Simulation summary

LaZrPd2(110) surface (P4/mmm), 9.5-Å-thick slab / DFT (r2SCAN) (remark: doubtful) / density of states within about 0.2 eV of the Fermi level: 0.850 states/eV per atom
Sr6RhGa2 (P-62m), (10-10) surface, 15.3 Å film / r2SCAN+SOC / density of states within about 0.2 eV of the Fermi level: 0.767 states/eV per atom
VW2Si6(001) surface (C222), 19.3-Å-thick slab / DFT (LDA) / density of states within about 0.2 eV of the Fermi level: 0.413 states/eV per atom
Cu3Ti-type Cu3Sn(001) surface, 4.8-Å-thick slab / hybrid DFT (HSE06) (remark: doubtful) / density of states within about 0.2 eV of the Fermi level: 0.241 states/eV per atom
Ti4GaC2S(11-20) surface (P-6m2), 4.7-Å-thick slab / DFT (LDA) / density of states within about 0.2 eV of the Fermi level: 0.697 states/eV per atom
SrPd2Al(010) surface (Pmmn), 13.8-Å-thick slab / hybrid DFT (HSE06) (remark: doubtful) / density of states within about 0.2 eV of the Fermi level: 0.252 states/eV per atom
V3Rh7(110) surface (C2/m), 14.5-Å-thick slab / hybrid DFT (HSE06) / density of states within about 0.2 eV of the Fermi level: 0.557 states/eV per atom
SrPd4Si4 (I4/m) / optB86b-vdW / density of states within about 0.2 eV of the Fermi level: 0.238 states/eV per atom
Ti4GaSn(11-20) surface (P-6m2), 4.6-Å-thick slab / TM / density of states within about 0.2 eV of the Fermi level: 1.549 states/eV per atom
W2IrRh (P4/mmm), (110) surface, 3.9 Å film / DFT (r2SCAN) (remark: doubtful) / density of states within about 0.2 eV of the Fermi level: 0.862 states/eV per atom
IrRhCo2(100) surface (I-4m2), 7.2-Å-thick slab / vdW-DF-cx / density of states within about 0.2 eV of the Fermi level: 1.704 states/eV per atom / spin polarisation near the Fermi level: -23.70 % / largest spin moment on one atom: 1.789 μB
RuRh2Pt6(001) surface (C2/m), 7.8-Å-thick slab / r2SCAN-L / density of states within about 0.2 eV of the Fermi level: 1.826 states/eV per atom
Ti4Nb4Rh (I4/mmm) / SG4 / density of states within about 0.2 eV of the Fermi level: 1.519 states/eV per atom
Sc3RhCu2, (10-10) film, t_film ≈ 8 Å, surface ∥ parent {211}_cubic, outermost Cu → Ni / DFT-PBEsol / density of states within about 0.2 eV of the Fermi level: 0.847 states/eV per atom
Zr4PtCu(110) surface (P4/mmm), 7.0-Å-thick slab / optB88-vdW / density of states within about 0.2 eV of the Fermi level: 1.436 states/eV per atom
Hf2NbVN4(010) surface (Cm), 7.8-Å-thick slab / DFT-PBEsol / density of states within about 0.2 eV of the Fermi level: 0.473 states/eV per atom
NbS2 (P-6m2), sheet, 4 layers / vdW-DF-C09 / density of states within about 0.2 eV of the Fermi level: 0.895 states/eV per atom
Nb2Rh5Pt5(100) surface (C2/m), 10.4-Å-thick slab / hybrid DFT (HSE06) / density of states within about 0.2 eV of the Fermi level: 0.738 states/eV per atom
Ru5Rh(10-10) surface (R32), 5.4-Å-thick slab / hybrid DFT (HSE06) / density of states within about 0.2 eV of the Fermi level: 1.017 states/eV per atom
kotulskite (PdTe) (P63/mmc), (10-10) surface, 10.8 Å film / r2SCAN+rVV10 / density of states within about 0.2 eV of the Fermi level: 0.457 states/eV per atom
MnAl2(010) surface (Fddd), 9.8-Å-thick slab / DFT (r2SCAN) / density of states within about 0.2 eV of the Fermi level: 0.564 states/eV per atom / spin polarisation near the Fermi level: -38.76 % / largest spin moment on one atom: 3.547 μB
Au2Ag3, (100) film, about 10 Å thick, with Zn for the outermost Ag / DFT-PBEsol / density of states within about 0.2 eV of the Fermi level: 0.347 states/eV per atom
Sc6As2S(110) surface (C2/m), 14.1-Å-thick slab / DFT (r2SCAN) / density of states within about 0.2 eV of the Fermi level: 1.107 states/eV per atom
Pd8AuIn2(010) surface (Immm), 10.6-Å-thick slab / DFT-PBEsol / density of states within about 0.2 eV of the Fermi level: 0.813 states/eV per atom
Y3Ni2Si2 (Immm), (100) surface, 6.0 Å film / hybrid DFT (HSE06) / density of states within about 0.2 eV of the Fermi level: 0.557 states/eV per atom
Zr4GeSi(101) surface (P4/mcc), 4.1-Å-thick slab / HISS / density of states within about 0.2 eV of the Fermi level: 0.609 states/eV per atom
Au3Sb2 (R-3m) / r2SCAN-L / density of states within about 0.2 eV of the Fermi level: 0.439 states/eV per atom
Ti3CN2(110) surface (Cmcm), 8.0-Å-thick slab / HISS / density of states within about 0.2 eV of the Fermi level: 0.191 states/eV per atom
BaMg2AuAg(100) surface (I4mm), 6.7-Å-thick slab / DFT (LDA) / density of states within about 0.2 eV of the Fermi level: 0.483 states/eV per atom
Fe4PtNi(110) surface (Pmmm), 4.2-Å-thick slab / DFT (r2SCAN) (remark: doubtful) / density of states within about 0.2 eV of the Fermi level: 0.789 states/eV per atom / spin polarisation near the Fermi level: -54.01 % / largest spin moment on one atom: 3.198 μB
Y2ScAu(100) surface (Imm2), 3.6-Å-thick slab / DFT (r2SCAN) / density of states within about 0.2 eV of the Fermi level: 1.755 states/eV per atom
CoCuSn2 (P-6m2) / DFT (r2SCAN) / density of states within about 0.2 eV of the Fermi level: 0.682 states/eV per atom / shear modulus (Hill average): 48.42 GPa / Young's modulus (Hill average): 127.0 GPa / elastic constant C11: 159.7 GPa / elastic constant C12: 92.93 GPa / elastic constant C13: 81.57 GPa